First-principles data

Compound & Symmetry & Case & Theory & Ionization potential [eV] \\
\hline
Cs2RuO4 (cesium ruthenate) & Pnma, #62 & (001) surface plane & r²SCAN+rVV10 & 3.32 \\
sulvanite Cu3NbTe4 & P-43m & (100) surface & r²SCAN & 4.55 \\
ZrGeTe3(001) & Pnma, #62 & - & r²SCAN & 4.73 \\
MnAl2Si(100) & P4_2nm, #102 & non-spin-polarized & r²SCAN & 4.25 \\